Formula  Symmetry  Functional  Result
Ba₂Mg₆ZnIn  R3̄m  DFT-r2SCAN  mean Bader basin volume (Ba) 35.4 Å³; mean Bader basin volume (Mg) 15.3 Å³; mean Bader basin volume (Zn) 63.0 Å³; mean Bader basin volume (In) 74.3 Å³
Ra₂LuReO₆  Fm3̄m  DFT-r2SCAN  mean Bader basin volume (Ra) 24.4 Å³; mean Bader basin volume (Lu) 11.5 Å³; mean Bader basin volume (Re) 10.2 Å³; mean Bader basin volume (O) 12.9 Å³
SrAuAl  P6̄m2  DFT-r2SCAN  mean Bader basin volume (Sr) 19.8 Å³; mean Bader basin volume (Au) 39.4 Å³; mean Bader basin volume (Al) 18.5 Å³
Mg₃ZnAl₃Ge₂  P6̄2m  DFT-r2SCAN  mean Bader basin volume (Mg) 6.6 Å³; mean Bader basin volume (Zn) 28.0 Å³; mean Bader basin volume (Al) 13.5 Å³; mean Bader basin volume (Ge) 36.2 Å³